Computed values

r²SCAN+rVV10 and HSE06 gives C<sub>10</sub>H<sub>8</sub>MnO<sub>6</sub> [C2/c, No. 15] a position of the strongest infrared absorption band of 1562 cm⁻¹, an intensity of the strongest infrared line of 1744 km/mol, a total integrated IR intensity of 7773 km/mol and a highest longitudinal-optic (LO) polar mode frequency of 3208 cm⁻¹.